Computed values

4H-germanium (P6_3/mmc), (0001) face, 13.3 Å film, hydrogen-capped by r2SCAN → E_vac − E_CBM 4.1 eV
caesium hexafluorobismuthate (R-3), (11-20) face, 12.4 Å film by r2SCAN+rVV10 → E_vac − E_CBM 6.7 eV
BeZn2SSe2 (P3m1), (11-20) face, 7.6 Å film by HSE06 → E_vac − E_CBM 2.9 eV
rocksalt rubidium bromide, (110) face, 12.1 Å film by PBEsol → E_vac − E_CBM 1.7 eV
chalcopyrite silver thioaluminate, (110) face, 9.9 Å film by PBEsol → E_vac − E_CBM 4.0 eV
indium monobismuthide, film, in (110) orientation,, about 10 Å thick by r2SCAN → E_vac − E_CBM 4.0 eV
Li3Bi, (0001) film, about 8 Å thick, with Na for the outermost Li by PBE → E_vac − E_CBM 1.8 eV
scheelite hafnium germanate, (001) face, 10.5 Å film by PBEsol → E_vac − E_CBM 3.8 eV
AlB2P3 (Cmc2_1), (110) face, 15.5 Å film by r2SCAN+D4 → E_vac − E_CBM 4.1 eV
rhombohedral diantimony triselenide (R-3m), atomically thin sheet, 2 layers by r2SCAN+rVV10 → E_vac − E_CBM 4.9 eV; vs experiment: Sb2Se3 (Pnma): electron affinity 4.15 eV
FeAsS (P21/c), (010) surface, 5.6 Å film by PBE (remark: doubtful) → E_vac − E_CBM 4.7 eV
Mg2PCl (P3m1), (11-20) surface, 11.9 Å film by HSE06@PBE → E_vac − E_CBM 3.2 eV
ordered W0.5Mo0.5Se2 (Cm), atomically thin sheet, 2 layers by vdW-DF-C09 (remark: doubtful) → E_vac − E_CBM 4.0 eV
InGaS3 (Cm), (010) face, 5.8 Å film by PBE → E_vac − E_CBM 4.3 eV
LaLuCO (R3m), (11-20) face, 5.3 Å film by PBEsol → E_vac − E_CBM 2.5 eV
Sr2HfO4 (Pbam), (010) face, 10.3 Å film by PBE → E_vac − E_CBM 1.5 eV
AlCl3 (C2/m), sheet, 2 layers by PBE+D3(BJ) → E_vac − E_CBM 2.5 eV
KTiS2 (R-3m), (11-20) face, 3.7 Å film by PBE → E_vac − E_CBM 3.0 eV
PbSnS2 (R-3m), (10-10) face, 4.8 Å film by PBE → E_vac − E_CBM 3.9 eV
GeBiSbSe4 (R3m), sheet, 1 layer by LDA (remark: doubtful) → E_vac − E_CBM 5.2 eV
ordered AlP0.5As0.5 (R3m), (11-20) face, 5.9 Å film by LDA → E_vac − E_CBM 5.3 eV
GeSb2Se2Te2 (R3m), atomically thin sheet, 2 layers by rev-vdW-DF2 (remark: doubtful) → E_vac − E_CBM 5.7 eV
ferroelectric sodium nitrite, (110) face, 12.1 Å film by revTPSS → E_vac − E_CBM 3.0 eV
BaSnS2, film, in (010) orientation,, about 12 Å thick, with Sr for the outermost Ba by r2SCAN+rVV10 → E_vac − E_CBM 2.1 eV
ZnGeCl6, Ge(Zn)^0 in a sheet, 32-atom cell by WC → E_vac − E_CBM 5.1 eV
r-BN (R3m), sheet, 5 layers by LDA (remark: doubtful) → E_vac − E_CBM 1.8 eV; vs experiment: BN (cubic, F-43m): electron affinity -0.3 eV
wurtzite indium mononitride (P6_3mc), (10-10) face, 12.4 Å film by rSCAN → E_vac − E_CBM 5.0 eV; vs experiment: InN (P63mc): electron affinity 5.8 eV (approximate value)
HfSnO4 (Cmmm), (100) face, 6.8 Å film by PW91 → E_vac − E_CBM 5.9 eV
Ge6SiC (P3m1), (11-20) face, 3.8 Å film by LDA → E_vac − E_CBM 4.1 eV
rocksalt lead monosulfide, (001) face, 9.0 Å film by HSE06 → E_vac − E_CBM 3.3 eV; vs experiment: PbS (Fm-3m): electron affinity 4.6 eV (300 K)
Ga2Ge2O7 (C2/c), (001) face, 13.9 Å film by SCAN → E_vac − E_CBM 4.6 eV
yttrium sesquioxide (R-3c), (0001) face, 12.5 Å film by PBEsol → E_vac − E_CBM 1.1 eV; vs experiment: Y2O3 (Ia-3): electron affinity 1.84 eV